DFT results

When AsClNbO$_5$Rb (100) (P4/nmm) (6.7 Å thick layer) is calculated with HSE06 hybrid DFT, the calculated E$_{gap}$ is 5.17 eV.
When HfS$_2$ (R$\bar{3}$m) is calculated with HSE06+D3, the calculated E$_{gap}$ is 1.86 eV. Experimentally, HfS2 (phase not stated) has a band gap of 2.0 eV (bulk).
We ran v2-sregTM on ZrMo6P4 (P-6m2) and found that its calculated E$_{gap}$ is 0.00 eV.
When Pd$_4$Ti (110) (I4/m) (4.4 Å thick layer) is calculated with GGA-PBEsol, the calculated E$_{gap}$ is 0.00 eV.
We ran r2SCAN meta-GGA on a thin (11$\bar{2}$0)-oriented layer of ordered Sc$_2$In$_{0.5}$Al$_{0.5}$ (≈7 Å thick, Al → Ge substitution at the outermost Al sites) and found that its calculated E$_{gap}$ is 0.00 eV.
We ran TASK on Ir$_2$Si$_2$Sr (100) (I4/mmm) (12.3 Å thick layer) and found that its calculated E$_{gap}$ is 0.00 eV.
We ran rSCAN on Ca9Te2SeC9 (P-62m) and found that its calculated E$_{gap}$ is 1.20 eV.
We ran r2SCAN meta-GGA on Ge$_3$NbSiTi (100) (C2) (4.3 Å thick layer) and found that its calculated E$_{gap}$ is 0.00 eV.
We ran GGA-PBEsol on CoTi$_3$Zn$_2$ (101) (P4/mmm) (11.5 Å thick layer) and found that its calculated E$_{gap}$ is 0.00 eV.
When Al$_2$O$_7$Si$_2$ (010) (P2$_1$/c) (4.7 Å thick layer) is calculated with N12-SX, the calculated E$_{gap}$ is 6.07 eV.
We ran HSE06 hybrid DFT on LiNaSe$_2$Zn (001) (C2/m) (7.9 Å thick layer) and found that its calculated E$_{gap}$ is 2.76 eV.
When Al$_2$C$_2$Hf$_5$Zr (Amm2) is calculated with HSE06 hybrid DFT, the calculated E$_{gap}$ is 0.00 eV.